DFT results

## Ge(100)-p(2×2) (clean, buckled dimers), C atom (bonded to H and 2 C, and to Ge of the surface) of intact adsorbed RuCp2, 0.78 nm⁻² coverage
PBEsol ΔSCF on r2SCAN+rVV10 geometries results
remark: not checked against measurements; partly dissociated, with a bond stretched by over 18%
core-level C 1s binding-energy shift (relative to C bonded to H, 2 C and Ru in gaseous RuCp2): -1.16 eV

## gaseous Mo(NCMe)2⁻, quartet, anion of: bis(acetonitrile)molybdenum
PBE0-D3(BJ)//ωB97X-D3(BJ) results
electronic spin-state splitting E_doublet − E_quartet: 0.28 eV

## surface reaction NH3(ads) + I(ads) → NH2(ads) + HI(ads) on Si-terminated HfSi(210) (lattice parameters b < c < a)
rev-vdW-DF2 results
remark: not checked against measurements
reaction energy with each species adsorbed separately: 1.54 eV

## Rh(CH2CHCH2)3* → Rh(CH2CHCH2)2(CH2CHCH)* + H* on Rh(211) precovered with 7.3 CO/nm², slab cell with a surface area of 1.78 nm²
rev-vdW-DF2 results
remark: this method missed its lab check on clean surfaces' barriers; an adsorbed state may be short-lived; the barrier may be too high, as the path starts above the reactants' lowest state
forward activation barrier from the adsorbed reactant: 0.83 eV

## alpha-quartz silica (space group P3221, trigonal), O vacancy paired with a substitutional C impurity at the O site, μ_tot(q = +3) = 1 μB, μ_tot(q = +2) = 0 μB, q = +2 in a metastable atomic configuration
HISS results
remark: one charge is never the lowest (negative U); a lower electronic state was found; the pair isn't bound at some charges; an unsure charge correction; this method missed its lab check
(+3/+2) level relative to the valence band maximum: 3.01 eV
(+3/+2) level's depth below the conduction band minimum: 5.96 eV

## wurtzite beryllium oxide (space group P63mc, hexagonal), O vacancy, M_tot = 1 μ_B at q = +1, M_tot = 0 μ_B at q = 0
HISS results
remark: such values missed their lab check
ΔE_rel at q = +1, initial geometry q = 0: 1.96 eV
Huang–Rhys factor for lattice relaxation after the charge-state change 0 → +1, evaluated in charge state +1: 24
ħΩ (charge +1, +1/0 configuration coordinate): 76 meV
ΔE_rel at q = 0, initial geometry q = +1: 1.89 eV
Huang–Rhys factor for lattice relaxation after the charge-state change +1 → 0, evaluated in charge state 0: 21
ħΩ (charge 0, +1/0 configuration coordinate): 82 meV

## Hf diffusion along the coincidence interface of Cu(111) with Ti-terminated TiN(111), matched at 4:3 surface cells, rotated by 30°, TiN strained by -2.4% and -2.4%
DFT-PBEsol results
remark: the same calculation in r2SCAN missed its lab check; an idealized interface
Hf_Cu–V_Cu pair migration barrier along [-101]: 0.81 eV
Hf_Cu–V_Cu pair migration barrier along [1-21]: 0.81 eV

## 1.4×10²¹ cm⁻³ Mg-doped InAlP2 (P-4m2 host, Al-site dopant fraction 12.5%), periodically doped ordered alloy, neutral impurities, r2SCAN cell parameters from before doping, excluding SOC
TASK on r2SCAN geometries results
remark: not checked against measurements
EF depth below EV (undoped host in the RBA, same hole density p): 0.307 eV
rigid-band density of states at the Fermi level of the undoped host at the same hole concentration: 9e+21 per eV per cm³